## BeIn2O4 [Pnma], neutral O vacancy, O-rich
DFT-r2SCAN results
energy of formation: 4.29 eV

## ordered Hg0.5Cd1.5Ta2O7 [No. 53], neutral V_O, in the oxygen-rich limit
DFT-HSE06 results
energy of formation: 2.27 eV